First-principles data

1. Na4LiVI8 in #65: r2SCAN+U+rVV10 mean net atomic charge of Na from Bader analysis 0.86 e, mean net atomic charge of Li from Bader analysis 0.92 e, mean net atomic charge of V from Bader analysis 1.46 e, mean net atomic charge of I from Bader analysis -0.73 e
2. TiCo4Ge6 in #121: DFT-r2SCAN mean net atomic charge of Ti from Bader analysis 1.43 e, mean net atomic charge of Co from Bader analysis -0.40 e, mean net atomic charge of Ge from Bader analysis 0.03 e